Within DFT (PBE), Ge6SSe3Te2 (space group Pm) (remark: doubtful: the gap is so narrow that the bands may be inverted) is found to have a hole mass (harmonic mean over directions) of 0.060 m_e.

InGaAlP3 (space group P3m1) (+1.2% shear strain between [1-100] and [0001]) was studied in DFT-LDA, where its hole mass (harmonic mean over directions) equals 0.238 m_e, its energy relative to the unstrained cell equals 0.375 meV/atom and its shear stress equals 0.467 GPa.

Li2S (space group Fm-3m) (on the lattice of Li2Se) was studied in PBE+D3, where its hole mass (harmonic mean over directions) equals 0.765 m_e.

Si2GeO6 (space group C2) (+1% uniaxial strain along [010]) was studied in optB88-vdW (remark: doubtful), where its hole mass (harmonic mean over directions) equals 3.640 m_e.

Within DFT (PBEsol), rhombohedral LiNbO3 (space group R3c) (+0.8% biaxial strain in the (10-10) plane) is found to have a hole mass (harmonic mean over directions) of 1.853 m_e, an energy relative to the unstrained cell of 0.803 meV/atom and a mean in-plane stress, positive in tension of 1.912 GPa.

BiSbAs2O10 (space group P-1) was studied in WC (remark: doubtful), where its hole mass (harmonic mean over directions) equals 2.765 m_e.

Ti3GeO8 (space group P2) (on the lattice of Sn3GeO8) was studied in LAK, where its hole mass (harmonic mean over directions) equals 2.257 m_e.

Within GLLB-SC, Zn4S3Te (space group Cm) (at 6 GPa) (remark: doubtful) is found to have a hole mass (harmonic mean over directions) of 0.377 m_e.

Within GLLB-SC, cubic perovskite KPbBr3 (space group Pm-3m) is found to have a hole mass (harmonic mean over directions) of 0.191 m_e.

A sheet of In6Se5S was studied in MS2 (remark: doubtful), where its hole mass (harmonic mean over directions) equals 3.896 m_e.

Within AM05, ZrGeO4 (space group Pmn2_1) (+3% biaxial strain in the (100) plane) is found to have a hole mass (harmonic mean over directions) of 1.975 m_e.

Na2CsScF6 (space group I4/m) was studied in r2SCAN meta-GGA (remark: doubtful), where its hole mass (harmonic mean over directions) equals 2.891 m_e.

cubic perovskite RbPbCl3 (at 1 GPa) was studied in DFT (PBE), where its hole mass (harmonic mean over directions) equals 0.189 m_e.

In3GaSe2S2 (space group P3m1) was studied in PBEsol+D3(BJ), where its hole mass (harmonic mean over directions) equals 0.167 m_e.

Within r2SCAN meta-GGA, SnGe2SiO8 (space group Pmmm) is found to have a hole mass (harmonic mean over directions) of 1.399 m_e and an energy relative to the Imm2 order of 10.09 meV/atom.

Ba2ZrSnO6 (space group P4/mmm) (-1.5% uniaxial strain along [001]) was studied in DFT-LDA (remark: doubtful), where its hole mass (harmonic mean over directions) equals 1.111 m_e.

WMoO6 (space group P2_1) was studied in DFT (PBE), where its hole mass (harmonic mean over directions) equals 1.800 m_e.

InAl5N6 (space group Cm) (+2.4% biaxial strain in the (100) plane) was studied in r2SCAN meta-GGA (remark: doubtful), where its hole mass (harmonic mean over directions) equals 1.154 m_e.

Within DFT (PBE), Al4P3As (space group Cm) is found to have a hole mass (harmonic mean over directions) of 0.317 m_e.

GeSiO4 (space group Cmmm) (+2% biaxial strain in the (001) plane, other dimensions held) was studied in DFT-LDA, where its hole mass (harmonic mean over directions) equals 1.293 m_e, its energy relative to the unstrained cell equals 11.39 meV/atom and its mean in-plane stress, positive in tension equals 10.08 GPa.

WMoS4 (space group R3m) was studied in PBE+D3(BJ), where its hole mass (harmonic mean over directions) equals 0.658 m_e.

Within DFT (PBEsol), a two-dimensional (2D) nanosheet of In5GaTe2Se4 is found to have a hole mass (harmonic mean over directions) of 0.231 m_e.

Within RPBE, AlF3 (space group R-3c) (on the lattice of RhF3) (remark: doubtful) is found to have a hole mass (harmonic mean over directions) of 2.946 m_e.

Within LDA+U, Sr2ZrTiO6 (space group Amm2) (at 4 GPa) (remark: doubtful) is found to have a hole mass (harmonic mean over directions) of 1.332 m_e.